Simulation summary

SrMg$_{3}$Ga$_{2}$ in C2/m by r2SCAN => density of states at the Fermi level 0.34 per eV per atom
Cs4NaNp3Se8 in R-3m by r2SCAN+rVV10 => volume 33.1 Å³ per atom
CaCo$_{2}$Ga in Pmma by r2SCAN => Ca magnetic moment -0.04 Bohr magnetons, Ga magnetic moment -0.03 Bohr magnetons
KCo$_{5}$Se$_{8}$ in C2/m by r2SCAN shifted to the HSE06 gap => refractive index at 589 nm in a direction 49° from the a axis 3.11, n (λ = 589 nm, E at 33° to c) 2.67, refractive index n$_{b}$ at 589 nm 3.51
RhF4 in Fdd2 by r2SCAN => valence band edge splitting ΔE$_{v}$ between spin channels 0.32 eV, energy of the other spin channel's band edge above the conduction band minimum 1.45 eV
YSc$_{2}$Sn in Cmcm by r2SCAN => Sn 5p orbital occupancy per atom 3.4, centre of gravity of the occupied Sn 5p states with respect to the Fermi energy -2.12 eV
VCr$_{3}$Pd$_{12}$ in P4/mmm by r2SCAN => d ln μ/d ln V of the magnetic moment μ 0.65, bulk modulus B 170 GPa
Ag$_{2}$MgNiF$_{6}$ in Fm$\bar{3}$m by r2SCAN+U => formation energy from the elements -2.30 eV atom⁻¹
Sr2PaScAs4 in P2/m by r2SCAN with spin–orbit coupling => hole-band spin splitting 0.00 meV, valence-band spin-splitting coefficient α 0.00 eV Å, spin splitting of the conduction band 0.00 meV, spin-splitting strength α in the conduction band 0.00 eV Å
CaLa$_{3}$Rh in Pm$\bar{3}$m by r2SCAN => elastic constant C$_{11}$ 52.4 GPa, elastic constant C$_{12}$ 29.8 GPa, elastic constant C$_{44}$ 11.5 GPa
C$_{12}$H$_{18}$Cl$_{3}$NO$_{2}$Si$_{2}$Ti in P$\bar{1}$ by r2SCAN+rVV10 => volume 11.6 Å³ per atom
Li$_{2}$LaNpO$_{2}$Se$_{2}$ in P4mm by r2SCAN shifted to the HSE06 gap => calculated optical absorption onset relative to E$_{g}$ 0.26 eV, optical absorption edge at 10 μm⁻¹ (direct transitions only) 3.07 eV, α$_{direct}$ at λ = 589 nm 0.00 per μm, maximum theoretical PV efficiency for a 0.5-micrometer-thick absorber (direct absorption only) 11.7 %
TaNbMoMn in F$\bar{4}$3m by r2SCAN => magnetization 0.12 T, spin polarization P at the Fermi energy -55 %
Sr$_{2}$NiFeO$_{6}$ in Fm$\bar{3}$m by r2SCAN+U => d ln μ/d ln V of the magnetic moment μ 0.73, bulk modulus B 149 GPa
BiMoO$_{4}$Br in C2/m by r2SCAN => hole effective mass along the c axis 0.60 mₑ
CaP$_{4}$O$_{11}$ in P2$_{1}$/c by r2SCAN => mean Ca Bader volume 12.2 Å³, mean P Bader volume 3.0 Å³, mean O Bader volume 17.6 Å³
ZnMnTeO$_{6}$ in P$\bar{3}$1c by r2SCAN+U => Te 5p orbital occupancy per atom 1.2, Te 5p-band center vs. VBM (occupied states) -5.47 eV, O 2p orbital occupancy per atom 5.0, O 2p-band center vs. VBM (occupied states) -2.73 eV
ordered Sc$_{3}$Ga$_{0.25}$Al$_{0.75}$ in P4/mmm by r2SCAN => average QTAIM charge of Sc 0.93 e, average QTAIM charge of Ga -2.37 e, average QTAIM charge of Al -2.37 e
C$_{13}$H$_{14}$AgBF$_{4}$N$_{2}$S$_{2}$ in P$\bar{1}$ by r2SCAN+rVV10 => electric field gradient V$_{zz}$ at Ag -21.6 ×10²¹ V/m², EFG asymmetry parameter η at the Ag site 0.15, electric field gradient V$_{zz}$ at B -0.108 ×10²¹ V/m², EFG asymmetry parameter η at the B site 0.56, B quadrupolar coupling constant C$_{Q}$ (absolute value) 0.106 MHz, highest nuclear quadrupole resonance frequency of boron 0.056 MHz
CaSbF$_{5}$ in Pbcm by r2SCAN => Sb quadrupolar coupling constant C$_{Q}$ (absolute value) 435 MHz, highest nuclear quadrupole resonance frequency of antimony 128 MHz
La$_{4}$Ni$_{3}$Ge$_{8}$ in Pmm2 by r2SCAN => La 5d orbital occupancy per atom 2.2, centre of gravity of the occupied La 5d states with respect to the Fermi energy -2.57 eV, La 4f orbital occupancy per atom 0.2, centre of gravity of the occupied La 4f states with respect to the Fermi energy -1.66 eV, Ni 3d orbital occupancy per atom 8.8, centre of gravity of the occupied Ni 3d states with respect to the Fermi energy -2.13 eV
EuZn$_{2}$Ge$_{2}$ in P4/nmm by r2SCAN => calculated energy gap 0.00 eV
Cu$_{3}$(PO$_{4}$)$_{2}$ in P$\bar{1}$ by r2SCAN => elastic constant C$_{44}$ 52.5 GPa, elastic constant C$_{55}$ 47.6 GPa, elastic constant C$_{66}$ 75.9 GPa, elastic constant C$_{14}$ -14.5 GPa, elastic constant C$_{15}$ 34.9 GPa, elastic constant C$_{16}$ -26.6 GPa
Ni$_{4}$Au$_{2}$Sn$_{7}$ in C2/m by r2SCAN => average QTAIM charge of Ni -0.39 e, average QTAIM charge of Au -0.71 e, average QTAIM charge of Sn 0.43 e